{"formula": "NiCo2Ge2 (nickel cobalt germanide)", "sg": "#187", "case": "(11-20) slab, 7.7 Å thick film", "xc": "hybrid DFT (HSE06)", "remark": "not the ground state; doubtful: it includes the strain energy of another functional's geometry", "surface energy [J/m2]": 1.16}
{"formula": "Sc2IrAl intermetallic", "sg": "#123", "case": "(110) slab, 4.7 Å thick film", "xc": "BEEF-vdW", "surface energy [J/m2]": 1.47}
{"formula": "Cs2GeCl5Br", "sg": "I4mm", "case": "(100) surface, 7.3 Å film", "xc": "DFT (PBEsol)", "surface energy [J/m2]": 0.10}
{"formula": "Li3In2", "sg": "R-3m", "case": "(10-11) surface, 11.7 Å film", "xc": "PET-OMat-S (machine-learned potential)", "surface energy [J/m2]": 0.65}
{"formula": "Mg5TiIr6 intermetallic", "sg": "#71", "case": "(001) slab, 6.5 Å thick film", "xc": "r2SCAN+D3(BJ)", "remark": "doubtful: it includes the strain energy of another functional's geometry", "surface energy [J/m2]": 2.33}
{"formula": "AsGaIn2Sb2", "sg": "#119", "case": "(100) slab, 11.0 Å thick film", "xc": "MACE-MPA-0 (machine-learned potential)", "surface energy [J/m2]": 0.44}
{"formula": "Ta2MoGe2Si4", "sg": "C2", "case": "(001) surface, 6.6 Å film", "xc": "MACE-MPA-0 (machine-learned potential)", "surface energy [J/m2]": 1.56}
{"formula": "AgCu3Au4Sn4", "sg": "C2/m", "case": "(010) surface, 6.5 Å film", "xc": "hybrid DFT (HSE06)", "remark": "doubtful: it includes the strain energy of another functional's geometry", "surface energy [J/m2]": 0.65}
{"formula": "TbTl3", "sg": "Pm-3m", "case": "(111) surface, 5.4 Å film", "xc": "PET-OMat-S (machine-learned potential)", "remark": "not the ground state", "surface energy [J/m2]": 0.55}
{"formula": "SrLaAgSe3", "sg": "P21/m", "case": "(100) surface, 7.6 Å film", "xc": "WC", "remark": "doubtful: it includes the strain energy of another functional's geometry", "surface energy [J/m2]": 0.80}
{"formula": "GeHgS", "sg": "#156", "case": "(11-20) slab, 8.9 Å thick film", "xc": "DFT (LDA)", "remark": "doubtful: it includes the strain energy of another functional's geometry", "surface energy [J/m2]": 0.22}
{"formula": "WCoPt intermetallic", "sg": "#44", "case": "(010) slab, 9.2 Å thick film", "xc": "DFT (r2SCAN)", "surface energy [J/m2]": 2.95}
{"formula": "Fe3Co2Pt4 intermetallic", "sg": "#12", "case": "(100) slab, 7.9 Å thick film", "xc": "BEEF-vdW", "remark": "doubtful: it includes the strain energy of another functional's geometry", "surface energy [J/m2]": 2.09}
{"formula": "VW2CN2", "sg": "P-6m2", "case": "(11-20) surface, 4.3 Å film", "xc": "hybrid DFT (HSE06)", "remark": "doubtful: it includes the strain energy of another functional's geometry", "surface energy [J/m2]": 3.64}
{"formula": "MoO6RbTe", "sg": "#149", "case": "(11-20) slab, 10.7 Å thick film", "xc": "DFT (r2SCAN)", "surface energy [J/m2]": -0.10}
{"formula": "V2Co2Zn intermetallic", "sg": "#127", "case": "(100) slab, 10.1 Å thick film", "xc": "DFT (r2SCAN)", "remark": "doubtful", "surface energy [J/m2]": 2.53}